crystal  symmetry  case  method  result
hexagonal Pt3In2  P63/mmc  Ge atom occupying a Pt lattice site (GePt), on 1 of 24 sublattice sites  HSE06  electronic DOS in a window of about ±0.4 eV centered on the Fermi energy 0.215 states/eV per atom
Ti3NbZn8  P3m1  Ni substituting for Zn (site 1 of 4), 1 in 24  r2SCAN+rVV10  electronic DOS in a window of about ±0.4 eV centered on the Fermi energy 0.562 states/eV per atom; spin polarization ratio near the Fermi energy -17.16 %; total spin moment ms of the cell 13.72 μ_B; highest spin magnetic moment among all atomic sites 1.187 μ_B